DFT results

Within revTPSS, a neutral In vacancy (site 2 of 2) in In2Ga3AlP6 (P1) (24-atom cell, from the pure elements) (remark: doubtful: it includes the strain energy of another functional's geometry) is found to have a defect formation energy of 3.82 eV.

Within DFT (PBE), In2S2Se (C2, monoclinic) is found to have a min. internuclear distance of 2.571 Å.

SnSi (I-4m2) was studied in MACE-MPA-0 (machine-learned potential), where its mixing energy relative to Sn and Si in the I41/amd structure equals 206.6 meV/atom.

Within PBE+D3(BJ), ordered InP0.4As0.4Sb0.2 (Imm2, orthorhombic) is found to have a cell volume per atom of 28.7 A^3/atom.